{"compound": "Au-Al compound AuAl", "space_group": "No. 141", "method": "r2SCAN", "upper band edge of the filled d manifold [eV]": -3.80}